- Ca2Pd3Ge [R-3m, No. 166], grain-boundary-free, perfectly rough surfaces (p = 0), orientationally averaged: r2SCAN + a Boltzmann size-effect model (remark: not checked against measurements; its bulk resistivity comes from a calculation that missed its lab check) square-wire resistivity at 295 K and 5 nm linewidth 60.9 micro-ohm cm, square-wire resistivity at 295 K and 10 nm linewidth 37.7 micro-ohm cm, square-wire resistivity at 295 K and 20 nm linewidth 25.9 micro-ohm cm, square-wire resistivity at 295 K and 50 nm linewidth 18.8 micro-ohm cm
- manganese–cobalt neutral-atom pair in isolation, lowest state found, E(AB) − E(A) − E(B): scalar-relativistic PBE0 (remark: not checked against measurements) interatomic potential energy U(r) at r = 1.2 Å 20.48 eV, interatomic potential energy U(r) at r = 1.3 Å 12.85 eV, interatomic potential energy U(r) at r = 1.4 Å 7.857 eV, interatomic potential energy U(r) at r = 1.5 Å 4.937 eV, interatomic potential energy U(r) at r = 1.6 Å 3.261 eV, interatomic potential energy U(r) at r = 1.8 Å 0.909 eV
- acid dissociation [Ni(OH)2(H2O)4] ⇌ [Ni(OH)3(H2O)3]⁻ + H⁺ in water: r2SCAN-D4/SMD//B3LYP-D4 with no outer waters and a literature proton hydration energy (remark: the same calculation in ωB97M-V/SMD missed its lab check; the method's mean absolute error on like measurements is 4.0 log units) dissociation constant (pKa, 25 °C) 15.2
- reaction MnO2(g) + e⁻ → MnO⁺(g) + O(g) + 2e⁻: PBE0-D3(BJ)//ωB97X-D3(BJ) (remark: not checked against measurements) 0 K thermochemical limit for the reaction 12.48 eV